Task: estimate the MACE-MPA-0 (machine-learned potential) result for La5PbSiO12 (space group C2) (remark: doubtful: the cell and its end members may not have kept one structure).
Answer: energy relative to the composition-weighted average of La5Pb2O12 and La5Si2O12 in their C2/m forms -6.808 meV per atom